{"formula": "Al8Fe4Sm", "sg": "I4/mmm", "xc": "r²SCAN", "1/α at 30.4 nm (TDDFT) [nm]": 42.1, "1/α at 58.4 nm (TDDFT) [nm]": 29.9, "reflectivity at 30.4 nm (TDDFT) [%]": 0.43, "reflectivity at 58.4 nm (TDDFT) [%]": 4.07}